* reduced-density amorphous InGaZnO₄ (ρ = 5.53 g cm⁻³), In atom (with a share of the trapped electrons; neighbours O at 2.07, 2.10, 2.13 and 2.15 Å; nearest metal In at 3.05 Å; 4.56 Å from the defect) at interstitial H (charge -1; as a hydroxyl; nearest metals Ga at 2.4 Å, Ga at 2.5 Å, Zn at 2.5 Å, Zn at 2.7 Å and In at 2.9 Å): r²SCAN (remark: such values missed their lab check, which had only other elements; a learned potential made the glass; metals trap two of the electrons, and in HSE06 such forms are almost never as stable as charge +1; includes a lasting rearrangement of the glass; the sign means little, as η is near 1) quadrupole coupling C_Q of ¹¹⁵In -110 MHz, field-gradient asymmetry η 0.91
* In₂O₃ (amorphous), In atom (bonded to 6 O; 2.71 Å from the defect) at interstitial H (charge +1; as a hydroxyl; nearest metals In at 2.7 Å, In at 2.7 Å, In at 2.8 Å, In at 3.1 Å and In at 3.3 Å): HSE06 on r2SCAN geometries (remark: such values missed their lab check, which had only other elements; a learned potential made the glass; includes a lasting rearrangement of the glass) quadrupole coupling C_Q of ¹¹⁵In -126 MHz